[PBEsol] Y4InGaN2 in P-6m2: bulk modulus B = 93 GPa
[SevenNet-0 (machine-learned potential)] Li4OS5Sn2 in Cm: bulk modulus B = 31 GPa